Calculated properties

alpha-quartz O2Si [P3221], F(O)–Va(Si) center, ground-state configuration in each charge state
functional: HSE06
remark: it may have changed its form; not checked against measurements
change in formation energy at +2% biaxial strain in the (001) plane (charge +1, Fermi level at the valence band top): 137 meV

GaInO4Zn [P2/m], F(O)–Li(Zn) center, cation-ordered structure, lowest-energy configuration for each charge state
functional: HSE06
remark: the supercell may bias an open shell's anisotropy; a charge isn't stable at this strain; not checked against measurements
change in formation energy at +2% biaxial strain in the (001) plane (charge +2, Fermi level at the valence band top): 122 meV